Simulation summary

Task: estimate the HSE06+D3(BJ) result for C₁₄H₁₆Cu₂N₈S₄ in P1̄, no. 2 (at 2 GPa) (remark: doubtful: the cell isn't fully relaxed).
Answer: maximum local spin moment 0.592 μ_B

Q: What does LDA+U give for Cs2FeBrF6 in I4/mmm (+1.2% uniaxial strain along [110])?
A: The maximum local spin moment is 4.152 μ_B, the total energy per atom referenced to zero strain is 0.485 meV atom⁻¹ and the uniaxial stress (+ tensile, − compressive) is 0.724 GPa.